First-principles data

We ran HSE06+D3 on monoclinic C₂H₆Hg (space group #14) and found that its distance from hydrogen to the closest atom in its first coordination shell is 1.090 Å and its maximum distance from H to its first-shell neighbors is 1.092 Å.
We ran r²SCAN+D3(BJ) on monoclinic C₇H₈S (space group #4) and found that its distance from hydrogen to the closest atom in its first coordination shell is 1.082 Å and its maximum distance from H to its first-shell neighbors is 1.349 Å.
We ran HSE06+D3 on monoclinic C₁₀H₁₀Br₄N₂Pt (space group #12) and found that its distance from hydrogen to the closest atom in its first coordination shell is 1.030 Å and its maximum distance from H to its first-shell neighbors is 1.082 Å.
When monoclinic C₂H₆Zn (space group #14) is calculated with HSE06+D3, the distance from hydrogen to the closest atom in its first coordination shell is 1.092 Å and the maximum distance from H to its first-shell neighbors is 1.094 Å.
When C30H10F6N2O4S2 (space group P21/c) is calculated with r²SCAN+D3(BJ), the distance from hydrogen to the closest atom in its first coordination shell is 1.079 Å and the maximum distance from H to its first-shell neighbors is 1.083 Å.
We ran HSE06+D3 on monoclinic C₈H₆S₂ (space group #14) and found that its distance from hydrogen to the closest atom in its first coordination shell is 1.079 Å and its maximum distance from H to its first-shell neighbors is 1.082 Å.
When monoclinic C₇H₅IO₂ (space group #4) (at 4.5 GPa) is calculated with r²SCAN+D3(BJ) (remark: doubtful), the distance from hydrogen to the closest atom in its first coordination shell is 1.018 Å.
When Li2HPS4 (space group P1) (-3% uniaxial strain along [100], other dimensions held) is calculated with HSE06 (remark: doubtful: two programs disagree under PBEsol), the distance from hydrogen to the closest atom in its first coordination shell is 1.349 Å and the maximum distance from H to its first-shell neighbors is 1.349 Å.
We ran HSE06+D3 on monoclinic C₂₀H₈N₂S₄ (space group #14) and found that its distance from hydrogen to the closest atom in its first coordination shell is 1.079 Å and its maximum distance from H to its first-shell neighbors is 1.081 Å.
We ran r²SCAN+D3(BJ) on monoclinic C₁₆H₁₀ZnN₄S₄ (space group #5) and found that its distance from hydrogen to the closest atom in its first coordination shell is 1.082 Å and its maximum distance from H to its first-shell neighbors is 1.083 Å.
We ran r²SCAN+D3(BJ) on C3H5AuClN (space group P21/m) and found that its distance from hydrogen to the closest atom in its first coordination shell is 1.088 Å and its maximum distance from H to its first-shell neighbors is 1.093 Å.
We ran PBEsol on monoclinic CsHTe (space group #11) and found that its distance from hydrogen to the closest atom in its first coordination shell is 1.684 Å and its maximum distance from H to its first-shell neighbors is 1.684 Å.
We ran HSE06+D3 on monoclinic C₄H₄N₈ (space group #14) and found that its distance from hydrogen to the closest atom in its first coordination shell is 1.074 Å and its maximum distance from H to its first-shell neighbors is 1.077 Å.